a collision-limit estimate on ωB97M(2)//PBE0-D3(BJ) predicts that the gas-phase reaction AlMeCl2(PH3) → AlMeCl2 + PH3 (remark: not checked against measurements) has an upper bound on log10(k∞/s⁻¹) at 200 °C of 10.7, an upper bound on log10(k∞/s⁻¹) at 300 °C of 11.7 and an upper bound on log10(k∞/s⁻¹) at 400 °C of 12.5.